Simulation summary

1. amorphous SiO2 with 4.1 OH per nm², reaction O-H* + Ru(C6H6)(chd) → O-Ru(C6H6)(chd·H)* (Ru(C6H6)(chd) = (benzene)(1,3-cyclohexadiene)ruthenium) at a full inhibitor layer of bis(dimethylamino)dimethylsilane (bound by SiMe2(NMe2)2 + H* → SiC4H12N* + C2H7N; 2.1 per nm²), less one molecule per cell,, 1.45 nm² cell, gas at 10 Pa: transition-state theory on optB88-vdW//r2SCAN+rVV10 (remark: not checked against measurements; from a constrained structure, not a true saddle; one patch of a glass that a learned potential made; the product can fall back, so it assumes a further step that takes 1 s; the reference layer relaxed to a lower form; the slab has a lower form; with estimated vibrations) log₁₀ of the net reaction rate per surface site (s⁻¹) at 150 °C, side reactions ignored -11.8, log₁₀ of the net reaction rate per surface site (s⁻¹) at 250 °C, side reactions ignored -10.6, log₁₀ of the net reaction rate per surface site (s⁻¹) at 350 °C, side reactions ignored -11.2
2. bare Ru(0001) surface, reaction [C4H9S]* + Ru(dmpd)2 → dmpd* + [C4H9S]Ru(dmpd) (Ru(dmpd)2 = bis(2,4-dimethylpentadienyl)ruthenium) at a full inhibitor layer of butanethiol (bound by BuSH → C4H9S* + ½ H2; 5.7 per nm²), supercell area 1.57 nm², p_gas = 10 Pa: transition-state theory on rev-vdW-DF2//r2SCAN+rVV10 (remark: not checked against measurements; a surface atom is drawn up, over an unknown barrier; an inhibitor lifts off the surface, over an unknown barrier; from a constrained structure, not a true saddle; the final products' energy is unknown; with estimated vibrations) log₁₀ of the net reaction rate per surface site (s⁻¹) at 150 °C, side reactions ignored -88.0, log₁₀ of the net reaction rate per surface site (s⁻¹) at 250 °C, side reactions ignored -71.7, log₁₀ of the net reaction rate per surface site (s⁻¹) at 350 °C, side reactions ignored -60.6
3. amorphous Si3N4 with surface densities of 4.3 NH2 and 4.3 NH per nm², reaction NH2* + toluidine → C7H8N* + NH3 (toluidine = p-toluidine), supercell area 1.16 nm², p_gas = 10 Pa: transition-state theory on rev-vdW-DF2//r2SCAN+rVV10 (remark: this method missed its lab check on sticking probabilities; crowded by its periodic images; its edge-sharing tetrahedra may be unusually reactive; one patch of a glass that a learned potential made; the slab has a lower form; with estimated vibrations) log₁₀ of the net reaction rate per surface site (s⁻¹) at 150 °C, side reactions ignored -13.1, log₁₀ of the net reaction rate per surface site (s⁻¹) at 250 °C, side reactions ignored -11.0, log₁₀ of the net reaction rate per surface site (s⁻¹) at 350 °C, side reactions ignored -9.5, log₁₀ of the net reaction rate per surface site (s⁻¹) at 450 °C, side reactions ignored -8.4
4. amorphous Al2O3 with 7.2 OH per nm², reaction O-H* + Mo(PhEt)2 → O-Mo(PhEt)(PhEt·H)* (Mo(PhEt)2 = bis(ethylbenzene)molybdenum) at a full inhibitor layer of acetylacetone (enol) (bound by Hacac + OH* → C5H7O2* + H2O; 3.6 per nm²), less one molecule per cell,, 1.11 nm² cell, gas at 10 Pa: transition-state theory on optB88-vdW//r2SCAN+rVV10 (remark: not checked against measurements; a lower path may exist; an unconfirmed saddle; crowded by its periodic images; one patch of a glass that a learned potential made; the product can fall back, so it assumes a further step that takes 1 s; the slab has a lower form; with estimated vibrations) log₁₀ of the net reaction rate per surface site (s⁻¹) at 150 °C, side reactions ignored -29.6, log₁₀ of the net reaction rate per surface site (s⁻¹) at 250 °C, side reactions ignored -27.1, log₁₀ of the net reaction rate per surface site (s⁻¹) at 350 °C, side reactions ignored -25.3
5. amorphous HfO2 with 6.7 OH per nm², reaction HfCl4 → HfCl3* + Cl* at a full inhibitor layer of 2,2,6,6-tetramethyl-3,5-heptanedione (enol) (bound by Hthd + OH* → C11H19O2* + H2O; 1.7 per nm²), 1.19 nm² cell, gas at 10 Pa: transition-state theory on rev-vdW-DF2//r2SCAN+rVV10 (remark: not checked against measurements; from a constrained structure, not a true saddle; in the adsorbed product the ligand only bridges to the surface; one patch of a glass that a learned potential made; the product can fall back, so it assumes a further step that takes 1 s; the top may be a constrained point on the way into the layer; with estimated vibrations) log₁₀ of the net reaction rate per surface site (s⁻¹) at 150 °C, side reactions ignored -14.7, log₁₀ of the net reaction rate per surface site (s⁻¹) at 250 °C, side reactions ignored -12.1, log₁₀ of the net reaction rate per surface site (s⁻¹) at 350 °C, side reactions ignored -10.5
6. bare W(110) surface, reaction HfCl4 → HfCl3* + Cl* at a full inhibitor layer of butyltrihydroxysilane (bound by Si(nBu)(OH)3 → SiC4H11O3* + ½ H2; 5.4 per nm²), supercell area 1.48 nm², p_gas = 10 Pa: transition-state theory on optB88-vdW//r2SCAN+rVV10 (remark: not checked against measurements; from a constrained structure, not a true saddle; the final products' energy is unknown; the inhibitors move aside, over an unknown barrier; the top may be a constrained point on the way into the layer; with estimated vibrations) log₁₀ of the net reaction rate per surface site (s⁻¹) at 150 °C, side reactions ignored -37.1, log₁₀ of the net reaction rate per surface site (s⁻¹) at 250 °C, side reactions ignored -30.2, log₁₀ of the net reaction rate per surface site (s⁻¹) at 350 °C, side reactions ignored -25.6